DFT results

We ran DFT-r2SCAN on Ga12O17 (gallium oxide) (C2/m, #12) and found that its incompressibility is 161 GPa.